According to r2SCAN+DMFT at 600 K with a fixed double counting, V2Mn4Al3 in P-3m1 has a magnetic-ion contribution to the states at the poorer edge of the DMFT gap (0 if there is no gap or a wide band sets it) of 0.00 %.

According to DFT-r2SCAN, double perovskite Ba2CuOsO6 (remark: the magnetic order is undecided) has a maximum on-site magnetic moment of 0.78 μ_B, a magnetic polarization J of 0.09 T and a magnitude of the spin polarization at the Fermi level of 100 %.

According to DFT-r2SCAN, Ti5Zn2Ga in I4/mmm (remark: the magnetic order is undecided) has a magnetic moment of 0.29 μ_B/atom.

According to r2SCAN+rVV10, Na3Ag3Sb2 in R-3m has a crystal density of 5.22 g cm⁻³, a ΔE vs. competing phases of 19 meV atom⁻¹ and a cohesive energy per atom of 2.61 eV per atom.

According to r2SCAN+rVV10, Ba3InAs3 in Pnma has a ΔHf of -1.23 eV per atom.

According to DFT-HSE06, Ag2SiS3 in P2_1/c has a calculated band-gap energy of 2.52 eV.

According to r2SCAN+D4, BP4S3Br3 in P2_1/m has a crystal density of 2.77 g cm⁻³ and a ΔE vs. competing phases of 12 meV atom⁻¹.

At the DFT-r2SCAN level, CdSb2O5 in Pbca shows a volume of 13.6 Å^3/atom.